DFT results

1. In2PAs [P3m1], -2.4% biaxial strain in the (0001) plane: SevenNet-0 (machine-learned potential) strain energy E_s 10.47 meV per atom, average of the two in-plane principal stresses (tension taken as positive) -2.548 GPa
2. SnTiO3 [P21/m, no. 11], +2.4% biaxial strain in the (010) plane, other dimensions held: rVV10 strain energy E_s 4.836 meV per atom, average of the two in-plane principal stresses (tension taken as positive) 1.905 GPa
3. GeSi2 [P3m1], -2.4% uniaxial strain along [0001]: GFN1-xTB (tight binding) strain energy E_s 5.408 meV per atom, axial stress under uniaxial loading (tensile positive) -3.169 GPa
4. CuGa3As2Te2 [P-4m2, no. 115], -0.5% biaxial strain in the (110) plane: PBEsol strain energy E_s 0.313 meV per atom, average of the two in-plane principal stresses (tension taken as positive) -0.420 GPa
5. MgCdSeS [Pmm2], -2.25% biaxial strain in the (001) plane: rVV10 strain energy E_s 8.802 meV per atom, average of the two in-plane principal stresses (tension taken as positive) -3.040 GPa
6. Ge3S5Se [Cm, no. 8], +3% biaxial strain in the (001) plane, other dimensions held: SCAN+rVV10 strain energy E_s 11.87 meV per atom, average of the two in-plane principal stresses (tension taken as positive) 2.879 GPa
7. Ge2Si [Imm2, no. 44], -3% uniaxial strain along [001]: r2SCAN strain energy E_s 7.168 meV per atom, axial stress under uniaxial loading (tensile positive) -3.364 GPa
8. Ir6Zn3ZrAl2 [Immm, no. 71], -0.75% biaxial strain in the (100) plane: PET-OMat-S (machine-learned potential) strain energy E_s 1.955 meV per atom, average of the two in-plane principal stresses (tension taken as positive) -2.927 GPa
9. TiIrRhIn [I-4m2], +0.5% biaxial strain in the (001) plane: PET-OMAD-S (machine-learned potential) strain energy E_s 0.512 meV per atom, average of the two in-plane principal stresses (tension taken as positive) 1.056 GPa
10. SrCa2SSe2 [Immm], -1.2% biaxial strain in the (001) plane: r2SCAN strain energy E_s 2.718 meV per atom, average of the two in-plane principal stresses (tension taken as positive) -1.373 GPa
11. PbN3Cl [P21/m, no. 11], +0.8% uniaxial strain along [001]: SevenNet-l3i5 (machine-learned potential) (remark: doubtful: it relaxed to a cell whose proportions differ from the given one's by over 8%) strain energy E_s 0.079 meV per atom, axial stress under uniaxial loading (tensile positive) 0.168 GPa
12. LiNbO3-type zinc metastannate [R3c, no. 161], +2% biaxial strain in the (11-20) plane: PET-OMAD-S+D3(BJ) (machine-learned potential) strain energy E_s 7.459 meV per atom, average of the two in-plane principal stresses (tension taken as positive) 5.231 GPa
13. lead dioxide [C2/m, no. 12], +3% uniaxial strain along [010]: PET-OMat-S (machine-learned potential) strain energy E_s 6.068 meV per atom, axial stress under uniaxial loading (tensile positive) 4.112 GPa
14. S [P3221], +1.5% uniaxial strain along [0001]: rVV10 (remark: doubtful: it relaxed to a cell whose proportions differ from the given one's by over 8%) strain energy E_s 1.975 meV per atom, axial stress under uniaxial loading (tensile positive) 1.818 GPa
15. ScInS3 [P21/m, no. 11], +0.75% uniaxial strain along [010]: rVV10 strain energy E_s 0.328 meV per atom, axial stress under uniaxial loading (tensile positive) 0.559 GPa
16. ordered Hg0.75Zn0.25Se [R3m, no. 160], -1% biaxial strain in the (11-20) plane: MACE-MPA-0 (machine-learned potential) strain energy E_s 1.288 meV per atom, average of the two in-plane principal stresses (tension taken as positive) -0.708 GPa
17. Cd3HgS2Se2 [R3m], +1.12% shear strain between [0001] and [11-20]: r2SCAN+D3(BJ)-ATM strain energy E_s 0.137 meV per atom, shear component of the stress tensor 0.145 GPa
18. CdAlSbSe [R3m, no. 160], -3% biaxial strain in the (0001) plane: r2SCAN strain energy E_s 17.71 meV per atom, average of the two in-plane principal stresses (tension taken as positive) -3.374 GPa
19. Ni3In [P63/mmc], +4.5% biaxial strain in the (11-20) plane: PET-OMat-S (machine-learned potential) strain energy E_s 37.58 meV per atom, average of the two in-plane principal stresses (tension taken as positive) 9.878 GPa
20. tetragonal scheelite bismuth vanadate [I41/a, no. 88], -1% uniaxial strain along [001]: r2SCAN strain energy E_s 0.505 meV per atom, axial stress under uniaxial loading (tensile positive) -1.278 GPa
21. CsRbHCl [R3m, no. 160], -0.8% biaxial strain in the (0001) plane: MS-PBEl strain energy E_s 0.332 meV per atom, average of the two in-plane principal stresses (tension taken as positive) -0.148 GPa
22. zinc-blende magnesium selenide [F-43m, no. 216], -2.25% biaxial strain in the (110) plane: MS1 strain energy E_s 7.125 meV per atom, average of the two in-plane principal stresses (tension taken as positive) -1.869 GPa
23. Cu2GaAlSe4 [I-4, no. 82], +3.6% shear strain between [110] and [001]: PET-OMAD-S (machine-learned potential) strain energy E_s 3.297 meV per atom, shear component of the stress tensor 1.377 GPa
24. α-magnesium sesquicarbide, -3.6% biaxial strain in the (001) plane, other dimensions held: r2SCAN strain energy E_s 27.37 meV per atom, average of the two in-plane principal stresses (tension taken as positive) -10.37 GPa